DFT results

HSE06 predicts that cubic O₈Pb₆Si (F-43m) has a computed band gap of 3.13 eV. PBEsol predicts that cubic tungsten(VI) oxide (Im-3) has a computed band gap of 0.61 eV. When WO3 (monoclinic, P21/c) is measured, the band gap is 2.8 eV. MS-PBEl predicts that orthorhombic AlNbTi (Imma) (in the NbVAl lattice) has a computed band gap of 0.00 eV. r²SCAN+D3(BJ) gives monoclinic GaSbSeTe₂ (C2/m) (remark: doubtful: the gap is so narrow that the bands may be crossed or inverted) a computed band gap of 0.14 eV. WC gives tetragonal Al₂Cu₄Y (I4/mmm) a computed band gap of 0.00 eV. HSE06 predicts that hexagonal NbNi₃ (P6₃/mmc) has a computed band gap of 0.00 eV. HSE06 predicts that KrH2 (P42/mnm) has a computed band gap of 9.86 eV. HSE06 gives orthorhombic CdSeTeZn (I2₁2₁2₁) a computed band gap of 1.59 eV. HSE06 gives monoclinic Al₂As₃In₂P (Cm) a computed band gap of 1.66 eV. SCAN0 gives rhombohedral BaLaO₆RuSr (R3) (+3% strain along the [11-20] axis, no transverse cell relaxation) (remark: not the ground state) a computed band gap of 3.60 eV. HSE06 gives tetragonal AgKLiTe₄V (I-4) a computed band gap of 0.67 eV. HISS+SOC gives monoclinic AgInMgSe₃ (Cm) a computed band gap of 1.59 eV. HSE03+SOC gives Sc2AuAl3 (R-3m) a computed band gap of 0.00 eV. HSE06@PBE predicts that CuAu-ordered GaAlN2 (P-4m2) (at 4 GPa) has a computed band gap of 4.36 eV. HISS+SOC gives tetragonal La₅Rh₂ScZn₄ (I4mm) a computed band gap of 0.00 eV. HISS+SOC predicts that orthorhombic AlAsGa₆Sb₆ (Imm2) (ε_[100] = -1%, uniaxial) has a computed band gap of 1.05 eV.